DFT results

Within harmonic transition-state theory on RPBE//rev-vdW-DF2, SiBrCl2* → SiBrCl* + Cl* on Si-terminated ZrSi2(021) (c < a < b) (remark: the barrier may be too low, as DFT didn't follow the whole path) is found to have a log10 of the forward rate constant in s⁻¹ (200 °C) of 8.1, a log10 of the forward rate constant in s⁻¹ (300 °C) of 8.9, a log10 of the forward rate constant in s⁻¹ (400 °C) of 9.4 and a log10 of the backward rate constant in s⁻¹ (300 °C, per site at unit coverages) of 3.2.
a short-circuited Mo(110)/Hf0.5Zr0.5O2(001)/Mo(110) capacitor with a polar Pca2_1 film (8 cation planes thick, ordered alloy, bcc Mo strained to fit the film, abrupt single-domain model, polarization counted from cubic fluorite, with 1/6 O removed for each outermost cation at its top interface, at the top electrode) was studied in RPBE on r2SCAN+rVV10 geometries (remark: the same calculation in r2SCAN+rVV10 missed its lab check; includes any change in the interface's bonding), where its change in the electron barrier on polarization switching (pointing away from the electrode minus toward it) equals 0.00 eV.
Randomly placed Ar atoms on Cu sites in copper [Fm-3m, no. 225] (2.9 per 100 lattice sites) was studied in PBEsol (remark: the lattice partly rebuilt itself on relaxing; a cell changed shape, which a film might not allow), where its typical distance from Ar to the nearest Ar equals 2.91 Å, its typical distance from Ar to the nearest Cu equals 2.52 Å and its typical distance from Cu to the nearest Cu equals 2.47 Å.
zinc oxide [P6_3mc, no. 186] (wurtzite structure, in compression along [0001], other stresses relaxed) was studied in r2SCAN, where its volume change (at 0.8% compressive strain) equals -0.3 %, its volume change (at 2% compressive strain) equals -0.7 %, its volume change (at 4% compressive strain) equals -1.3 %, its volume change (at 6% compressive strain) equals -2.0 %, its volume change (at 8% compressive strain) equals -2.7 % and its volume change (at 8.8% compressive strain) equals -2.9 %.
Within r2SCAN, a regular O atom (as a self-trapping site) near the interface of SiO2 on Si3N4 (2.5 Å into the amorphous SiO2 from interface 1, at a site bonded to 2 Si) (remark: one site in one model; shallow levels aren't counted) is found to have a stable charge across the gap of amorphous Si3N4 of 0.00 e.
Within r2SCAN, Cu substituting for Co at the coincidence interface of Si-terminated CoSi2(111) with bcc Ta(110) (one solute atom per 1.22 nm², matched at 5:8 surface cells, rotated by 24.7°, Ta strained by 0.5% and -1.5%) (remark: not checked against measurements; an idealized interface, with no sites tried inside the Ta; the conductor would break within itself first) is found to have a free-surface segregation energy from a substitutional site in bulk CoSi2 (negative if bound) (solute on the CoSi2 fracture surface) of -0.58 eV.
An N atom (in C6H18N3Sn; bonded to 2 C and Sn) of the adsorbed product of the step O-H* + Sn(NMe2)4 → O-Sn(NMe2)3* + HNMe2 on bixbyite-phase In2O3(111) after hydroxylation, with 3.4 OH/nm² in bridging positions (coverage 0.56 per nm²) was studied in r2SCAN ΔSCF on r2SCAN+rVV10 geometries (remark: not checked against measurements; the product may have lower forms), where its core-level N 1s binding-energy shift (relative to N bonded to 2 C and Sn in gaseous Sn(NMe2)4) equals -0.48 eV, its initial-state part of the N 1s shift (relative to N bonded to 2 C and Sn in gaseous Sn(NMe2)4) equals 0.32 eV and its final-state (screening) part of the N 1s shift (relative to N bonded to 2 C and Sn in gaseous Sn(NMe2)4) equals -0.80 eV.
Within HSE06, the Ga–H complex (Ga(Mg)–H(i)) in magnesium oxide [Fm-3m, no. 225] (charge +1, spin 1/2, about C4v symmetry, nucleus: O with 1 H at 1.03 Å and 5 Mg at 1.93 to 2.18 Å, 1.03 Å from the atom with the most spin) (remark: this charge is never the stable one) is found to have an isotropic ¹⁷O hyperfine coupling a of -168 MHz, an axial ¹⁷O hyperfine coupling b (A∥ = a + 2b) of -28.5 MHz, a quadrupole coupling eQVzz/h of ¹⁷O of -5.00 MHz, a field-gradient asymmetry η of 0.00, a net spin on the atom (in its Voronoi cell) of 0.156 electrons and a net s spin on the atom (in its PAW sphere) of 0.018 electrons.
Within PBEsol, the band of the O-H stretch of weakly hydrogen-bonded OH bonded to Si (the lower in wavenumber of 2 such; one mode per cell) at the reacting site before the step O-H* + Ir(MeCp)(chd) → O-Ir(chd)* + MeCpH (chd = 1,3-cyclohexadiene) on α-cristobalite SiO2(101) with 4.9 single silanols per nm² (1.6 nm² cell) (remark: not checked against measurements; rough, from few k-points) is found to have an infrared intensity (per cell, summed over both in-plane directions) of 520 km/mol.
an O vacancy near the interface of HfO2/SiO2 on Si(001) (model 2) (2.6 Å into the amorphous SiO2 from interface 1, the upper (001) face of Si against SiO2) was studied in TASK (remark: one site in one model; shallow levels aren't counted), where its stable charge across the gap of Si equals 0.00 e.
Rh at the Sc position (RhSc) in cubic scandium oxide (on the 8a site with 6 O neighbours at a mean 2.12 Å) was studied in HSE06 (remark: less sure for a partly filled d or f shell; a charge may not be stable; the carriers may be the host's own; the host's gap may be too narrow), where its transition level above valence band (+4/+2) equals 0.05 eV and its transition level below conduction band (+4/+2) equals 5.67 eV.
Within r2SCAN+rVV10, the reaction Si3H8(g) → SiH(SiH3)2* + H* (dissociative adsorption) at the two atoms of one dimer (bare Ge and bare Ge) on otherwise Cl-covered Ge(001)-2×1 (2.56 nm² cell) (remark: this method missed its lab check on barriers) is found to have an activation barrier (from the adsorbed state) of 0.58 eV, a transition-state energy (relative to the separated reactants) of -0.32 eV, a reverse barrier of 1.56 eV and an overall barrier (largest rise from any state to a later one) of 0.58 eV.
the aqueous cleavage of the Ge-O bond of Ge(OGeH3)(OH)2-OGeH3 (a cluster model of GeO2) by acid hydrolysis with H3O⁺ (3 further explicit waters, etchant at 1 mol/L, associative path) was studied in ωB97M-V/SMD//B3LYP-D4 (remark: this method missed its lab check; in ωB97M-V/SMD it lies below a neighboring minimum, so is no barrier from that side; probably too high, as the hydronium must stay beside the bond), where its Gibbs energy of the second transition state relative to the separated reactants (H transfer, 25 °C) equals 42.5 kJ/mol.
Within LDA, a bilayer of GaSe-type In2SSe (S-In-In-Se from the bottom) in AbbA CbbC stacking (sites lettered from the bottom, anions in capitals) (remark: not checked against measurements) is found to have an energy relative to AbbA BaaB stacking of -4.44 meV per unit cell, an interlayer spacing between the facing atomic planes of 2.765 Å, an electrostatic potential step (vacuum above minus below) of 336.7 mV, an interlayer shear mode of rigid layers of 16.8 cm-1 and an interlayer breathing mode of rigid layers of 24.6 cm-1.
subsurface interstitial N under the Si/Ti-terminated Ti5Si3(0001) surface (the most weakly bound atom of an adsorbed layer of 10.4 N atoms/nm² (5 per cell), with the others left on the surface, most stable site up to 2.15 Å deep) was studied in RPBE on rescaled rev-vdW-DF2 geometries (remark: the same calculation in rev-vdW-DF2 missed its lab check on pure metals; metastable, as a structure with one of the layer's atoms under the surface lies lower; reference state: metastable, as a structure with one of the layer's atoms under the surface lies lower), where its energy relative to N on the surface equals -2.91 eV.
A beryllium divacancy (VBe–VBe) in wurtzite beryllium oxide (in its lowest form at each charge) was studied in HSE06 (remark: the spin is unsure; not checked against measurements), where its transition level above the valence band top at a hydrostatic volume change of -1.5% (0/-1) equals 1.830 eV, its transition level above the valence band top at a hydrostatic volume change of +1.5% (0/-1) equals 1.817 eV, its transition level above the valence band top at -2% biaxial strain in the (001) plane (0/-1) equals 1.884 eV, its transition level above the valence band top at +2% biaxial strain in the (001) plane (0/-1) equals 1.679 eV, its transition level above the valence band top at -1% strain under uniaxial stress along [100] in the most favourable orientation (0/-1) equals 1.893 eV and its transition level above the valence band top at +1% strain under uniaxial stress along [100] in the most favourable orientation (0/-1) equals 1.826 eV.